{"formula": "Si(110), with one H on each top Si atom", "case": "methoxo(methyl)bis(methylcyclopentadienyl)hafnium adsorbed, 1.25 nm² cell", "xc": "transition-state theory on ωB97M-V//r²SCAN+rVV10", "remark": "not checked against measurements", "log10(k_des/s⁻¹) for molecular desorption at 150 °C": 10.8, "log10(k_des/s⁻¹) for molecular desorption at 250 °C": 12.3}
{"formula": "TiN(100) (clean surface)", "case": "dicobalt hexacarbonyl tert-butylacetylene adsorbed on a full inhibitor layer of butanethiol (bound by BuSH → C4H9S* + ½ H2; 5.6 per nm²), 1.78 nm² surface unit cell", "xc": "transition-state theory on optB88-vdW//r²SCAN+rVV10", "remark": "not checked against measurements; its electronic state is in doubt; the reference layer relaxed to a lower form; with estimated vibrations", "log10(k_des/s⁻¹) for molecular desorption at 150 °C": 10.7, "log10(k_des/s⁻¹) for molecular desorption at 250 °C": 12.3}
{"formula": "clean (111) surface of copper", "case": "HfCl4 adsorbed on a full inhibitor layer of CF3C2H4SH (bound by CF3C2H4SH → C3H4SF3* + ½ H2; 6.1 per nm²), less one molecule per cell,, 1.48 nm² surface unit cell", "xc": "transition-state theory on optB88-vdW//r²SCAN+rVV10", "remark": "not checked against measurements; the reference layer relaxed to a lower form; with estimated vibrations", "log10(k_des/s⁻¹) for molecular desorption at 150 °C": 11.1, "log10(k_des/s⁻¹) for molecular desorption at 250 °C": 12.1, "log10(k_des/s⁻¹) for molecular desorption at 350 °C": 12.8}
{"formula": "Cl-terminated α-cristobalite SiO₂(101) (4.9 Cl/nm²)", "case": "tetrakis(ethylmethylamido)hafnium adsorbed, 1.63 nm² surface unit cell", "xc": "transition-state theory on optB88-vdW//r²SCAN+rVV10", "remark": "not checked against measurements", "log10(k_des/s⁻¹) for molecular desorption at 150 °C": 8.8, "log10(k_des/s⁻¹) for molecular desorption at 250 °C": 10.8, "log10(k_des/s⁻¹) for molecular desorption at 350 °C": 12.2, "log10(k_des/s⁻¹) for molecular desorption at 450 °C": 13.1}
{"formula": "clean (0001) surface of ruthenium", "case": "(1-ethyl-1,4-cyclohexadiene)(ethylbenzene)ruthenium adsorbed on a full inhibitor layer of (dimethylamino)trimethylsilane (bound by SiMe3(NMe2) → SiC5H14N* + ½ H2; 1.9 per nm²), 1.57 nm² surface unit cell", "xc": "transition-state theory on rev-vdW-DF2//r²SCAN+rVV10", "remark": "not checked against measurements; with estimated vibrations", "log10(k_des/s⁻¹) for molecular desorption at 150 °C": 12.5}
{"formula": "a-Si₃N₄ slab terminated by NH₂ (4.3 nm⁻²) and NH (4.3 nm⁻²)", "case": "tricarbonyl(trimethylenemethane)ruthenium adsorbed on a full inhibitor layer of 1,2-ethanedithiol (bound by ethanedithiol + NH2* → C2H5S2* + NH3; 3.4 per nm²), 1.16 nm² surface unit cell", "xc": "transition-state theory on HSE06-D3(BJ)//r²SCAN+rVV10", "remark": "not checked against measurements; one patch of a glass that a learned potential made; the reference layer relaxed to a lower form; the slab has a lower form; with estimated vibrations", "log10(k_des/s⁻¹) for molecular desorption at 150 °C": 12.1}
{"formula": "fully H-covered 4H-SiC(0001) with one adatom on each top Si site", "case": "methoxo(methyl)bis(methylcyclopentadienyl)hafnium adsorbed, 0.98 nm² surface unit cell", "xc": "transition-state theory on optB88-vdW//r²SCAN+rVV10", "remark": "not checked against measurements; on the hexagonally stacked one of this polytype's two terraces", "log10(k_des/s⁻¹) for molecular desorption at 150 °C": 9.0, "log10(k_des/s⁻¹) for molecular desorption at 250 °C": 10.8, "log10(k_des/s⁻¹) for molecular desorption at 350 °C": 11.9, "log10(k_des/s⁻¹) for molecular desorption at 450 °C": 12.7}
{"formula": "clean (110) surface of tungsten", "case": "H2O adsorbed on a full inhibitor layer of butanoic acid (bound by nPrCOOH → C4H7O* + O* + ½ H2; 4.0 per nm²), 1.48 nm² surface unit cell", "xc": "transition-state theory on rev-vdW-DF2//r²SCAN+rVV10", "remark": "r2SCAN+rVV10 missed its lab check on layers' densities and losses", "log10(k_des/s⁻¹) for molecular desorption at 150 °C": 12.9}
{"formula": "Mo(110) with a (2×1) array of threefold-coordinated O adatoms at a coverage of 0.5 ML", "case": "HfCl4 adsorbed on a full inhibitor layer of butanethiol (bound by BuSH → C4H9S* + ½ H2; 5.0 per nm²), 1.82 nm² surface unit cell", "xc": "transition-state theory on rev-vdW-DF2//r²SCAN+rVV10", "remark": "not checked against measurements; with estimated vibrations", "log10(k_des/s⁻¹) for molecular desorption at 150 °C": 12.7}
{"formula": "Cl-covered m-HfO₂(1̄11) (terminal: 2.3 nm⁻², bridging: 6.9 nm⁻²)", "case": "MoO2Cl2 adsorbed, 1.31 nm² surface unit cell", "xc": "transition-state theory on HSE06-D3(BJ)//r²SCAN+rVV10", "remark": "not checked against measurements; includes the strain of a crowded layer", "log10(k_des/s⁻¹) for molecular desorption at 150 °C": 10.0, "log10(k_des/s⁻¹) for molecular desorption at 250 °C": 11.3, "log10(k_des/s⁻¹) for molecular desorption at 350 °C": 12.1, "log10(k_des/s⁻¹) for molecular desorption at 450 °C": 12.7}